Simulation summary

Q: What does rev-vdW-DF2 give for the band of the Si-O stretch of OH bonded to Si (4 modes per cell) on fully passivated Si(100)-2×1 with one OH on each dimer atom along one side of the row and one H on each along the other (1.2 nm² per periodic cell)?
A: The harmonic vibrational frequency (intensity-weighted average) is 794 cm⁻¹.

Q: What does r²SCAN give for the C$_{\mathrm{Si}}$–Sn$_{\mathrm{Si}}$ pair in alpha-quartz silicon(IV) oxide (P3$_2$21) (charge 0, C1 symmetry, local vibrational mode: the 3rd highest of 5, in a phonon gap) (remark: its lab check passed, but had no case like this; the structure may be metastable in r2SCAN)?
A: The harm. freq. is 984 cm⁻¹, the harmonic frequency with ¹³C substituted for ¹²C at the defect C atom is 965 cm⁻¹ and the harmonic wavenumber after ¹⁶O → ¹⁸O isotopic substitution of one oxygen atom 1.41 Å from the defect's carbon is 976 cm⁻¹.

Q: What does rev-vdW-DF2 give for the band of the rock of CH3 bonded to Si (the 2nd highest in wavenumber of 3 such; 2 modes per cell) at the reacting site after the step O-H* + SiMe3(NMe2) → O-SiMe3* + HNMe2 on hydroxylated α-Al$_2$O$_3$(0001) with a bridging OH density of 15.3 nm⁻² (1.4 nm² per periodic cell) (remark: such values missed their lab check in r2SCAN+rVV10; the product may have lower forms)?
A: The harmonic vibrational frequency (intensity-weighted average) is 740 cm⁻¹.

Task: estimate the GGA-PBEsol result for the band of the bend of CH bonded to two C and Hf (the 5th highest in wavenumber of 5 such; 3 modes per cell) at the reacting site after the step N-H* + HfCp(NMe2)3 → N-Hf(C5H5)(NMe2)2* + HNMe2 on β-Si$_3$N$_4$(0001) with NH$_2$ and NH coverages of 6.0 and 6.0 nm⁻² (1.5 nm² per periodic cell) (remark: such values missed their lab check in r2SCAN+rVV10; the product may have lower forms).
Answer: harmonic vibrational frequency (intensity-weighted average) 786 cm⁻¹

Q: What does RPBE at r²SCAN's lattice give for the N$_{\mathrm{C}}$–N$_{\mathrm{i}}$ pair in 4H-carborundum (P6$_3$mc) (4H polytype, charge 0, Cs symmetry, local vibrational mode: the highest of 5, shared by the defect's N and N)?
A: The harm. freq. is 1208 cm⁻¹.